Computed values

DFT-r2SCAN gives rhombohedral Pt2Ge3 in No. 167 an interband part of Im ε(ω) at a photon energy of 0.5 eV of 51, an interband part of Im ε(ω) at a photon energy of 0.75 eV of 58, an interband part of Im ε(ω) at a photon energy of 1 eV of 44, an interband part of Im ε(ω) at a photon energy of 1.25 eV of 39, an interband part of Im ε(ω) at a photon energy of 1.5 eV of 27 and an interband part of Im ε(ω) at a photon energy of 2 eV of 21.
r2SCAN+U predicts that cubic CuFe5O8 in No. 216 has a calculated minimum vertical gap between the valence and conduction bands of 0.18 eV.
DFT-r2SCAN predicts that Nb12Ga3Ge in Pmmm has an average interband ε₂ between 800 and 2500 nm of 45.
r2SCAN+U predicts that triclinic MgV6O14(OH)2·2H2O in No. 1 has an average Bader volume per Mg atom of 5.2 Å^3, an average Bader volume per V atom of 7.2 Å^3, an average Bader volume per O atom of 15.8 Å^3 and an average Bader volume per H atom of 2.0 Å^3.
DFT-HSE06 predicts that trigonal RbNaTcBr6 in No. 163 has a calculated minimum vertical gap between the valence and conduction bands of 2.97 eV.
DFT-r2SCAN gives Nb3FeRu2 in Cmmm a N(EF) of 0.55 per eV per atom.
r2SCAN+rVV10 gives tetragonal Ca3LaSe4 in No. 139 an interband part of Im ε(ω) at a photon energy of 0.5 eV of 0.13, an interband part of Im ε(ω) at a photon energy of 0.75 eV of 0.26, an interband part of Im ε(ω) at a photon energy of 1 eV of 1.1, an interband part of Im ε(ω) at a photon energy of 1.25 eV of 0.31, an interband part of Im ε(ω) at a photon energy of 1.5 eV of 0.56 and an interband part of Im ε(ω) at a photon energy of 2 eV of 0.78.
r2SCAN+rVV10 predicts that monoclinic PdTiTe2 in No. 14 has a ΔEf of -0.68 eV per atom.